First-principles data

formula, symmetry, system, theory, remark, E_form [eV]
Ni10ScLa, Pmmm, "point defect V_{Ni}^{0} (site 5 of 5), 24-atom supercell, referenced to the pure elements", GGA-PBEsol, -, 1.8
TaVC2, P3, "point defect Vac_{V}^{0} (6-fold site), 36-atom supercell, referenced to the pure elements", PET-MAD-S 1.6 (machine-learned potential), -, 7.0
Au2Ca2PSb, P3m1, "point defect V_{Ca}^{0} (site 2 of 2), 24-atom supercell, referenced to the pure elements", PET-MAD-S 1.6 (machine-learned potential), -, 3.0
Ca2HfPt7P3, I-4m2, "neutral P-on-Pt antisite (site 1 of 4), 26-atom cell, from the pure elements", GGA-PBEsol, -, 2.1
NiRh2Ta, P4/mmm, "point defect V_{Rh}^{0}, 32-atom supercell, referenced to the pure elements", SevenNet-0 (machine-learned potential), -, 2.1
Rb2SeF4Br2, I4/mmm, "point defect V_{Se}^{0}, 36-atom supercell, referenced to the pure elements", SevenNet-l3i5 (machine-learned potential), -, 2.9
TaTlF6, R-3, "point defect H_{i}^{0}, 32-atom supercell, referenced to the pure elements", AM05, doubtful: it includes the strain energy of another functional's geometry, 2.2
SrBaSi, F-43m, "point defect V_{Ba}^{0}, 24-atom supercell, referenced to the pure elements", DFT-LDA, -, 2.2
Al9Ni2Sr, P6/mmm, "point defect V_{Al}^{0} (10-fold site), 24-atom supercell, referenced to the pure elements", AM05, doubtful: it includes the strain energy of another functional's geometry, 1.3
Mo3Rb2As3, P-6m2, "point defect Mo_{As}^{0} (site 1 of 2), 32-atom supercell, referenced to the pure elements", GGA-PBEsol, -, 4.1
Ta2Ba2O7, Cmcm, "point defect V_{Ba}^{0} (6-fold site), 44-atom supercell, referenced to the pure elements", r2SCAN+rVV10, -, 11.5
Al2In3P4Sb, Cm, "point defect V_{In}^{0} (site 3 of 3), 30-atom supercell, referenced to the pure elements", r2SCAN+rVV10, -, 4.4